| Crystal | Space group | System | Theory | Remark | Result |
|---|---|---|---|---|---|
| AuAl2 | Fm-3m | stoichiometric crystal | r2SCAN + transition-state theory with r2SCAN vibrations | this method missed its lab check on diffusion in compounds; a lower path may exist | activation energy for net-transport (not tracer) diffusion of Au at 300 °C 2.88 eV; log10 of the mass-transport (non-tracer) diffusion coefficient of Au in cm²/s at 100 °C -40.2; log10 of the mass-transport (non-tracer) diffusion coefficient of Au in cm²/s at 300 °C -26.7; log10 of the mass-transport (non-tracer) diffusion coefficient of Au in cm²/s at 400 °C -22.9; diffusion prefactor D0 for net transport of gold, not tracer 0.05 cm²/s; Va of D_Au (net-transport diffusivity, not tracer) -0.01 atomic volumes |
| Au-Al compound AuAl | P21/m, monoclinic | at stoichiometry, unit cell with monoclinic angle β = 92° | r2SCAN + transition-state theory with r2SCAN vibrations | this method missed its lab check on diffusion in compounds; a lower path may exist | activation energy for net-transport (not tracer) diffusion of Au along the b axis at 300 °C 1.66 eV; log₁₀(Db / cm² s⁻¹) for net Au transport at 100 °C (non-tracer) -24.2; log₁₀(Db / cm² s⁻¹) for net Au transport at 300 °C (non-tracer) -16.4; log₁₀(Db / cm² s⁻¹) for net Au transport at 400 °C (non-tracer) -14.2; D0 of Au for net transport (not tracer), ∥ b 0.02 cm²/s; ΔV* for Au diffusion ∥ b (net transport, not tracer) 0.86 atomic volumes |